First-principles data

Q: What does r2SCAN give for Hg1 La1 Pd1 [P-62m, #189]?
A: The occupation n_5d per La atom is 2.3, the occupied La 5d band center relative to the Fermi level is -2.27 eV, the occupation n_4f per La atom is 0.2, the occupied La 4f band center relative to the Fermi level is -1.91 eV, the occupation n_4d per Pd atom is 9.3 and the occupied Pd 4d band center relative to the Fermi level is -3.11 eV.

Task: estimate the r2SCAN result for Ba1 In1 Pd2 Sn1 [P4/nmm, #129].
Answer: occupation n_5p per Ba atom 6.0, occupied Ba 5p band center relative to the Fermi level -13.57 eV, occupation n_4d per Pd atom 9.4, occupied Pd 4d band center relative to the Fermi level -3.05 eV, occupation n_5s per In atom 1.3 and occupied In 5s band center relative to the Fermi level -5.39 eV

Q: What does r2SCAN give for Rh2Pt6In [P42/mnm]?
A: The smallest platinum–platinum separation d_min is 2.77 Å, the closest Pt–In contact distance is 2.78 Å and the closest Rh–Pt contact distance is 2.78 Å.

Q: What does r²SCAN+rVV10 give for KAuI3 [P21/c]?
A: The E above hull is 0.0 meV/atom, the cohesion energy is 2.55 eV atom⁻¹, the D_calc is 5.43 g/cc and the spin-orbit-corrected formation energy per atom is -0.712 eV atom⁻¹.

Task: estimate the r2SCAN result for Ag2 Ba1 Mg1 O8 V2 [P-3, #147].
Answer: electric field gradient V_zz at Ag 5.84 ×10²¹ V/m², EFG asymmetry parameter η at the Ag site 0.00, electric field gradient V_zz at Ba -13.2 ×10²¹ V/m², EFG asymmetry parameter η at the Ba site 0.00, magnitude of the Ba quadrupole coupling constant 75.1 MHz and frequency of the uppermost Ba NQR line 37.5 MHz

Task: estimate the r2SCAN result for SrLaScO4 [I4mm].
Answer: occupation n_5d per La atom 1.2, band center ε_5d − E_VBM of occupied La states -1.88 eV, occupation n_4f per La atom 0.2, band center ε_4f − E_VBM of occupied La states -1.14 eV, occupation n_3d per Sc atom 1.2 and band center ε_3d − E_VBM of occupied Sc states -2.28 eV

Q: What does r²SCAN+U+rVV10 give for Rb2WOCl5 [I4mm]?
A: The formation energy is -1.8 eV atom⁻¹.

Q: What does r2SCAN give for Ni1 Pt1 Y2 [Pmc21, #26]?
A: The reflectivity (450 nm) is 51 %, the reflectivity (550 nm) is 55 %, the reflectivity (633 nm) is 54 % and the reflectivity (650 nm) is 54 %.

Task: estimate the r2SCAN result for the 193Ir Mössbauer spectrum of Sr4Ir2In3 [C2/m].
Answer: δ_IS (Ir, rel. to Ir metal) 0.49 mm/s

Task: estimate the r2SCAN result for Ag1 Ir1 S3 Sn1 [Cmcm, #63].
Answer: real part of the dielectric function at 633 nm 13 and imaginary part of the relative permittivity at 633 nm 6.9

Q: What does r2SCAN give for EuAu2Al2 [P4/nmm]?
A: The logarithmic volume derivative of the magnetic moment is 0.01 and the B is 88.7 GPa.

Task: estimate the r2SCAN result for Ca3 Pd1 Sn3 [C2/m, #12].
Answer: plasma frequency 2.83 eV, v_F,rms 5.30 ×10⁵ m/s, electrical resistivity times electron MFP 34.3 ×10⁻¹⁶ Ω m², ω_p,min 1.90 eV, maximum Drude plasma frequency 3.92 eV and ρλ along the most favorable axis 19.0 ×10⁻¹⁶ Ω m²